Q: What does r²SCAN+rVV10 give for 1T-TiTe2 (space group P-3m1)?
A: The energy cost of exfoliation per unit area (ΔE_exf) is 22.5 meV/Å² and the exfoliation energy per unit area without the van der Waals term is 5.77 meV/Å².

Task: estimate the r²SCAN+rVV10 result for monoclinic FeSe3Ta (space group P21/m, #11).
Answer: energy cost of exfoliation per unit area (ΔE_exf) 20.6 meV/Å²

Q: What does r²SCAN+rVV10 give for ScInSe3 (space group R3m)?
A: The energy cost of exfoliation per unit area (ΔE_exf) is 23.7 meV/Å² and the exfoliation energy per unit area without the van der Waals term is 9.79 meV/Å².

Q: What does r²SCAN+rVV10 give for anti-CdCl2-type diyttrium carbide?
A: The energy cost of exfoliation per unit area (ΔE_exf) is 120.0 meV/Å².

Q: What does r²SCAN+D4 give for 1T-zirconium disulfide?
A: The energy cost of exfoliation per unit area (ΔE_exf) is 13.6 meV/Å², the monolayer ionization potential is 6.792 eV, the areal magnetization of an isolated monolayer is 0 μB per nm², the calculated monolayer Eg,dir − Eg is 0.47 eV and the calculated bulk-to-monolayer band-gap widening is 0.30 eV.

Q: What does r²SCAN+D4 give for Nb2Te (space group P4/nmm)?
A: The energy cost of exfoliation per unit area (ΔE_exf) is 24.4 meV/Å² and the exfoliation energy per unit area without the van der Waals term is 9.1 meV/Å².

Q: What does r²SCAN+rVV10 give for rhombohedral O9Te4 (space group R-3, #148)?
A: The energy cost of exfoliation per unit area (ΔE_exf) is 31.67 meV/Å².

Task: estimate the r²SCAN+D4 result for monoclinic titanium trisulfide (space group P21/m, #11).
Answer: energy cost of exfoliation per unit area (ΔE_exf) 18.3 meV/Å² and exfoliation energy per unit area without the van der Waals term 5.53 meV/Å²